Computed values

With PBE+D3(BJ), we obtain for AuAlOSe (Pmm2, orthorhombic) a ΔHf of -0.8 eV per atom.
With MACE-MPA-0 (machine-learned potential), we obtain for ZrSnSe4 (zirconium tin selenide) (I-4, tetragonal) (remark: doubtful: it relaxed to a cell whose proportions differ from the given one's by over 8%) a ΔHf of -0.6 eV per atom.
Calculations on ScLuTa2O8 (scandium lutetium tantalum oxide) (P2, monoclinic) with PBEsol yield a ΔHf of -3.3 eV per atom.
Calculations on AgCr3F10 (silver chromium fluoride) (P6_3mc, hexagonal) with PBE+U yield a ΔHf of -2.6 eV per atom.
Calculations on Dy3Mn2Ga3 (Cmcm) with PBE yield a ΔHf of -0.4 eV per atom.
With PBEsol, we obtain for Sn2HfSiO8 (R3m, rhombohedral) a ΔHf of -2.1 eV per atom.
With r2SCAN+D4, we obtain for NaAuH2O2 (Pm, monoclinic) (remark: doubtful: it includes the strain energy of another functional's geometry) a ΔHf of -0.8 eV per atom.
With SCAN, we obtain for In2PAs (R3m, rhombohedral) (remark: doubtful: it includes the strain energy of another functional's geometry) a ΔHf of -0.3 eV per atom.
With r²SCAN, we obtain for HfTi3O8 (hafnium titanium oxide) (C2/m, monoclinic) a ΔHf of -3.5 eV per atom.
Calculations on La2WO6 (Ccce) with r²SCAN (remark: doubtful: it includes the strain energy of another functional's geometry) yield a ΔHf of -3.3 eV per atom. As measured, La2WO6 (phase not stated) has a formation enthalpy of -2807 kJ/mol.
With PBEsol, we obtain for Li4LaNbN4 (lithium lanthanum niobium nitride) (P2/m, monoclinic) a ΔHf of -0.9 eV per atom.
Calculations on B5P2As2Sb (I-4m2, tetragonal) with PBE yield a ΔHf of 0.0 eV per atom.
With AM05, we obtain for hexagonal CdTe a ΔHf of -0.4 eV per atom. Measurements on CdTe (F-43m) find a formation enthalpy of -92 kJ/mol (298 K).
With PBEsol, we obtain for Sc2InGaN4 (Pmmm) a ΔHf of -1.0 eV per atom.
Calculations on In2GaP3 (indium gallium phosphide) (Cc, monoclinic) with r²SCAN (remark: doubtful: it includes the strain energy of another functional's geometry) yield a ΔHf of -0.4 eV per atom.
Calculations on intermetallic W4Ag (I4/mmm, tetragonal) with SCAN (remark: doubtful: it includes the strain energy of another functional's geometry) yield a ΔHf of 0.5 eV per atom.